{"formula": "Si2H6_ads + Br_ads → SiH3SiH2_ads + HBr_ads on the Si-terminated tetragonal MoSi2(112) surface pre-covered by 6.5 bromine atoms per square nanometre", "case": "1.24 nm² cell", "xc": "rev-vdW-DF2", "remark": "this method missed its lab check on clean surfaces' barriers; the layer has a lower arrangement that the search missed; the barrier may be too high, as the path starts above the reactants' lowest state; the surface itself rearranges; the layer rearranges into a higher form than its reference, and a lower one may exist", "energy of the transition state less that on the clean surface, both relative to the gas [eV]": 1.43}
{"formula": "the gas-phase addition MoO2Br2 + SiCl(CH3)3 → MoO(Si(CH3)3(O))Br2Cl", "xc": "PBE0-D3(BJ)//ωB97X-D3(BJ)", "remark": "not checked against measurements", "reaction enthalpy at 298 K [kJ/mol]": -33.1}
{"formula": "lone nickel adatom on monolayer WS2", "xc": "HSE06+D3(BJ)//r2SCAN+rVV10", "remark": "the same calculation in r2SCAN+rVV10 missed its lab check on metal adatoms; D3's coefficients switch near this geometry", "adsorption energy from the free atom (negative if bound) [eV]": -2.205}
{"formula": "indium phosphide InP", "sg": "F-43m, #216", "case": "Be_In at the perfect screw dislocation, Burgers vector 1/2⟨110⟩, line along ⟨110⟩, core structure: glide set, reconstructed with a double period, one defect per 16.7 Å of line", "xc": "r2SCAN meta-GGA", "remark": "this method missed its lab check in Si", "binding energy to the dislocation (positive if they attract, Fermi level at mid-gap, charge +1 at the core and -1 in the bulk) [eV]": 0.53, "binding energy to the dislocation (positive if they attract, charge -1) [eV]": 0.24}
{"formula": "gas-phase DEA of the acetamidinate compound TiCl3(Me-amd) to neutral TiCl3 plus the free N,N'-dimethylacetamidinate anion", "case": "Me-amd: N,N'-dimethylacetamidinato", "xc": "B2GP-PLYP-D3(BJ)//ωB97X-D3(BJ)", "remark": "not checked against measurements", "thermochemical threshold energy at 0 K [eV]": 2.16}
{"formula": "calcium fluoride CaF2", "sg": "Fm-3m, #225", "case": "hydrogen at an interstitial site, net spin 1 μB at charge 0 and 0 μB at charge -1", "xc": "HISS", "remark": "one charge is never the lowest (negative U); such values missed their lab check", "relaxation energy (charge 0, from the geometry of charge -1) [eV]": 2.21, "Huang Rhys factor (charge 0, from the geometry of charge -1)": 49, "effective phonon energy (charge 0, along the 0/-1 configuration coordinate) [meV]": 42, "relaxation energy (charge -1, from the geometry of charge 0) [eV]": 2.18, "Huang Rhys factor (charge -1, from the geometry of charge 0)": 48, "effective phonon energy (charge -1, along the 0/-1 configuration coordinate) [meV]": 42}
{"formula": "cubic GaP", "case": "antisite phosphorus on the gallium sublattice, charge 0, C3v symmetry, local vibrational mode: the highest of 3, 2-fold degenerate", "xc": "r2SCAN meta-GGA", "share of the mode's kinetic energy (on the defect's P)": 0.50, "share of the mode's kinetic energy (on a P 2.23 Å from the defect's P, the highest in share of 3 such)": 0.15, "share of the mode's kinetic energy (on a P 2.23 Å from the defect's P, the 2nd highest in share of 3 such)": 0.15, "share of the mode's kinetic energy (on a P 2.23 Å from the defect's P, the 3rd highest in share of 3 such)": 0.15}
{"formula": "amorphous indium gallium zinc oxide with an atomic ratio of In:Ga:Zn = 1:1:4", "case": "O atom (neighbours Ga at 1.89 Å (which has 4 O), Zn at 1.97 Å (4 O), Zn at 2.06 Å (4 O), Zn at 2.08 Å (3 O); 2.61 Å from the defect) at an O vacancy holding one H (charge -1; as H on metal; the missing O was bonded to 2 Ga and 2 Zn; nearest metals Zn at 1.3 Å, Ga at 1.9 Å, Ga at 2.4 Å, Zn at 2.5 Å and Zn at 2.9 Å)", "xc": "HSE06 on r2SCAN geometries", "remark": "such values missed their lab check; a learned potential made the glass; metals trap two of the electrons, and in HSE06 such forms are almost never as stable as charge +1", "quadrupole coupling C_Q of ¹⁷O [MHz]": 2.58, "field-gradient asymmetry η": 0.52}
{"formula": "zinc indium gallium oxide ZnInGaO4", "sg": "R3m, #160", "case": "gold atom occupying an indium lattice site, ordered model, neutral, 1e20 defects/cm³, averaged over directions", "xc": "PBEsol (partly with r2SCAN force constants) + T-matrix and Boltzmann transport", "remark": "the same calculation in r2SCAN missed its lab check; the real, disordered material conducts heat much less well", "lattice thermal conductivity at 200 K [W/(m K)]": 31.1, "lattice thermal conductivity at 400 K [W/(m K)]": 14.1, "lattice thermal conductivity at 600 K [W/(m K)]": 9.21}
{"formula": "formation of Al(N(CH3)2)* and Cl* from Al(N(CH3)2)Cl* on the Al-terminated (100) facet of NiAl", "xc": "rev-vdW-DF2", "remark": "this method missed its lab check", "activation barrier from the adsorbed reactant [eV]": 0.50}
{"formula": "hydroxylated m-HfO2(-111) with 2.3 terminal OH, 2.3 bridging OH and 2.3 H2O per nm²", "case": "surface Hf atom (bonded to 6 O, and to Br of the adsorbate; 1.9 Å below the adsorbate-free surface's top heavy atom) beside reacted HBr (split into Br (on Hf) and H (on O)), coverage 0.76 per nm²", "xc": "r2SCAN ΔSCF on r2SCAN+rVV10 geometries", "remark": "its lab check passed, but had no case like this; other products may be lower; less sure for a transition metal in a compound", "core-level Hf 4f7/2 binding-energy shift (relative to the substrate's own line) [eV]": 0.17, "initial-state part of the Hf 4f7/2 shift (relative to the substrate's own line) [eV]": 0.15, "final-state (screening) part of the Hf 4f7/2 shift (relative to the substrate's own line) [eV]": 0.02}
{"formula": "bixbyite Y2O3", "case": "fluorine atom occupying an oxygen lattice site next to a germanium atom occupying an yttrium lattice site, charge -2, on the Y site with 6 O at 2.25 to 2.33 Å", "xc": "r2SCAN meta-GGA", "remark": "such values missed their lab check, which had only other elements", "initial-state Y 3d binding-energy shift from the perfect crystal (one atom 4.5 Å from the defect's centre, the higher in value of 2 sorts there) [eV]": -0.65, "initial-state Y 3d binding-energy shift from the perfect crystal (one atom 5.8 Å from the defect's centre) [eV]": -0.62}